| formula | symmetry | case | method | remark | result |
|---|---|---|---|---|---|
| gaseous Ru(C6H6)(cod) | - | name: (benzene)(1,5-cyclooctadiene)ruthenium | ωB97X-D3(BJ) | - | Hirshfeld charge of the ruthenium atom 0.33 e; Hirshfeld charge on the benzene ligand 0.03 e; Hirshfeld charge on the 1,5-cyclooctadiene ligand -0.36 e |
| gaseous TiCl3(NH2)⁻ | - | doublet, anion of: amidotrichlorotitanium | ωB97X-D3(BJ) | - | Ti–Cl interatomic distance (central atom to ligand) 2.315 Å; interatomic distance d(Ti-N) 1.914 Å; smallest angle between two Ti–Cl bonds at the same Ti atom 110 °; largest Cl–Ti–Cl bond angle 112 °; Cl-Ti-N bond angle 108 ° |
| amorphous In-Ga-Zn-O (In:Ga:Zn = 2:2:1) | - | O atom (neighbours Ga at 1.92 Å (which has 5 O), Zn at 2.03 Å (5 O), In at 2.14 Å (6 O), In at 2.28 Å (6 O)), sample 1, generated by quenching, no defect introduced, smeared by 1 eV, energy axis anchored to the peak position measured for ZnO | LAK with a full core hole on r²SCAN geometries | such values missed their lab check; a learned potential made the glass | oxygen K-edge XAS onset (0.25 Mb cross-section threshold) 531.22 eV; centre of gravity of the oxygen K-edge X-ray absorption spectrum over 528–548 eV 539.05 eV; energy position of peak 1 of 3 in the O K-edge X-ray absorption near-edge structure 534.2 eV; energy position of oxygen K-edge XANES peak 2 of 3 539.1 eV; O K-edge absorption peak energy (3rd of 3 peaks) 541.8 eV |
| amorphous indium zinc oxide (In:Zn = 5:1 in atomic ratio) with interstitial fluorine | - | fluorine incorporated as fluoride, binding three indium atoms at 2.18, 2.21 and 2.23 Å, defect charge -1 | r2SCAN | a learned potential made the glass | highest defect-mode frequency in the harmonic, fixed-host approximation 401 1/cm; atoms-in-molecules (AIM) charge on that fluorine atom -0.80 e |
| (2×1) phase of Cl-covered Si(001) | - | reaction SiH3(g) + Cl* → SiH3Cl(g) (abstraction by a radical) at a surface Ge atom next to Ge, surface cell area 2.36 nm² | HSE06-D3(BJ)//r²SCAN+rVV10 with a ωB97M-V cluster correction | r2SCAN+rVV10 missed its lab check on barriers; a barrierless path may exist | Ea (relative to the adsorbed state) 0.02 eV; apparent barrier referenced to separated reactants -0.12 eV; reverse activation energy from the adsorbed products 1.33 eV; maximum uphill energy along the full pathway through desorption, from any state to any later one 0.31 eV |
| antiparallel bilayer of CdI2-type ZnCl2 on H-MoTe2 in AbA CbA stacking | - | stacking notation starts at the bottom, capitals mark anions, common in-plane lattice imposed on the layers | HSE06 on r²SCAN+rVV10 geometries | not checked against measurements | calculated energy gap 1.5 eV |
| methylated amorphous SiO2 (a model of SiOCH), with 2.8 Si-CH3 and 1.4 OH per nm² | - | reaction O-H* + Ru(tmm)(CO)3 → O-Ru(CO)3(tmm·H)* (Ru(tmm)(CO)3 = tricarbonyl(trimethylenemethane)ruthenium) at a full inhibitor layer of butyl(dimethylamino)dimethylsilane (bound by SiMe2(nBu)(NMe2) + H* → SiC6H15* + C2H7N; 0.7 per nm²), 1.45 nm² cell, gas at 10 Pa | transition-state theory on rev-vdW-DF2//r²SCAN+rVV10 | not checked against measurements; a higher saddle may lie on the way; an unconfirmed saddle; one patch of a glass that a learned potential made; the slab may have a lower form; with estimated vibrations | Arrhenius activation energy at 250 °C, relative to the adsorbed state 1.52 eV; log10 of the surface reaction rate constant relative to the adsorbed state, k in s⁻¹, T = 250 °C -1.6; base-10 logarithm of the reverse rate coefficient in s⁻¹ at 250 °C 6.0; log10(r_fwd / s⁻¹) per site at 250 °C, reverse reaction neglected -11.0 |
| 3C-SiC | F-43m | N on C's site, in its lowest form at each charge | HSE06 | not checked against measurements | isotropic elastic dipole in charge state +1 with the Fermi level at the VBM (positive for lattice expansion) -4.1 eV |
| gas-phase reaction Al(N(CH3)2)(CH3)2 → Al(CH3N)(CH3)2 + CH3 | - | - | a collision-limit estimate on ωB97M-V//PBE0-D3(BJ) with Lindemann falloff | not checked against measurements | log10(k_max / s⁻¹) at 300 °C in 100 Pa N2, with k_max an upper bound on the rate constant -13.5 |
| HCl on an otherwise clean Nb(110) surface | - | molecularly adsorbed at 0.81 per nm² | r²SCAN+rVV10 | at best metastable, as a reacted form is lower in r2SCAN+rVV10 | closest bonding distance of adsorbate Cl to surface Nb 2.75 Å; largest Δd(Cl-H) on adsorption 0.017 Å |
| free-standing (01-12)-cut membrane of corundum-structured Ga2O3 (R-3c) comprising 6 cationic layers | - | indices in the a, b, c = 5.0, 5.0, 13.4 Å setting, adsorbate-free | PBEsol on r²SCAN+rVV10 geometries | not checked against measurements | surface energy per unit area (mean of both faces) 1.4 J m⁻²; energy relative to the bulk β (C2/m) phase 410.8 meV per cation; energy of the crystal that it was cut from relative to the bulk β (C2/m) phase 24.7 meV per cation; magnitude of the vacuum potential step across the slab 0.00 eV |
| homolytic cleavage of the Sc–F bond in gaseous ScF | - | - | r²SCAN-D4//ωB97X-D3(BJ) | not checked against measurements | D_0 6.53 eV |